First-principles data

- orthorhombic ZrSi₂O₆ (C222, #21): DFT (PBEsol) volume 17.1 Å³ per atom
- ZrNBr, isolated sheet: HSE06@PBE electron affinity 4.04 eV
- wurtzite SiGe (P6₃mc, #186): PET-OMAD-S (machine-learned potential) bulk modulus 77 GPa
- beta-quartz GeO₂: DFT (PBEsol) (remark: doubtful) mean distance to the nearest neighbour 1.754 Å, mean distance from the Ge site to its 4 nearest neighbours 1.754 Å
- GaAlBN3 (P3m1): r2SCAN meta-GGA lowest optical phonon at the zone centre (negative if imaginary) 146.5 cm⁻¹, mean electronic relative permittivity 4.843
- L12 FePd₃, +1.6% equibiaxial strain in (110): DFT (PBEsol) volume 14.3 Å³ per atom
- rhombohedral SbFeO₃ (R3m, #160): LAK largest spin moment on one atom 4.215 μB
- rocksalt LiBr: DFT (PBEsol) bulk modulus 29 GPa; vs measured: bulk modulus 23.8 GPa
- D022 NbAl₃, uniaxial [001] strain of +3.6%, laterally clamped: PW91 calculated band gap 0.00 eV; vs measured: unstrained NbAl3 (phase not stated): band gap 0 eV (metallic, no gap)
- 3C-SiC, pressurized to 7.5 GPa: PW91 static dielectric constant 10.1; vs measured: SiC (3C, F-43m) at ambient pressure: static permittivity 9.7 (300 K)
- monoclinic InGa₂N₃ (Cm, #8), -2% equibiaxial strain in (100): DFT (PBE) hole mass (harmonic mean over directions) 0.214 m_e, energy relative to the unstrained cell 11.80 meV/atom, mean in-plane stress, positive in tension -7.259 GPa
- tetragonal GaAl₂P₃ (I4̄m2, #119): PBE0@PBE calculated smallest direct gap 3.232 eV